DFT results

At the optB86b-vdW level, 2L Al₂Se₃ (α-In₂Se₃ type, fourfold sides inward, AcBbA BcCaB) (sites lettered from the bottom, anions in capitals) (remark: not checked against measurements) shows a valence band maximum relative to the vacuum above of -6.590 eV and a conduction band minimum relative to the vacuum above of -5.053 eV.